Calculated properties

Crystal & Space group & Theory & Remark & net spin moment [Bohr magnetons per atom] \\
\hline
CuBe$_2$GaS$_4$ & I-4, no. 82 & DFT-HSE06 & - & 0.00 \\
NdDyTe2 & R-3m & r²SCAN+rVV10 & 4f moments left out & 0.00 \\